Calculated properties

Zr (P63/mmc), dissolved Mn; RPBE on r2SCAN geometries (remark: the same calculation in r2SCAN missed its lab check); activation energy for interstitial diffusion at equilibrium, referenced to the most stable site 1.11 eV
molybdenum mononitride (Pnma), Mg dissolved, chemical-potential range limited by precipitation of the pure elements or by vacancies forming spontaneously, without other compounds as competing phases; optB86b-vdW on r2SCAN geometries (remark: not checked against measurements; the perfect host can distort, which makes this less sure; this route is in doubt); equilibrium interstitial diffusion activation energy Q in the Mo-rich limit, measured from its lowest-energy site 9.85 eV; equilibrium interstitial diffusion activation energy Q in the N-rich limit, measured from its lowest-energy site 10.93 eV
ruthenium monosilicide (Pm-3m), Ag dissolved, chemical-potential range limited by precipitation of the pure elements or by vacancies forming spontaneously, without other compounds as competing phases; PBEsol on r2SCAN geometries (remark: not checked against measurements; this route is in doubt); equilibrium interstitial diffusion activation energy Q in the Ru-rich limit, measured from its lowest-energy site 8.14 eV; equilibrium interstitial diffusion activation energy Q in the Si-rich limit, measured from its lowest-energy site 7.33 eV
iridium oxide (P42/mnm), In dissolved, chemical-potential range limited by precipitation of the pure elements or by vacancies forming spontaneously, without other compounds as competing phases; optB86b-vdW on r2SCAN geometries (remark: not checked against measurements; this route is in doubt); equilibrium interstitial diffusion activation energy Q in the Ir-rich limit, measured from its lowest-energy site 5.82 eV; equilibrium interstitial diffusion activation energy Q in the O-rich limit, measured from its lowest-energy site 8.66 eV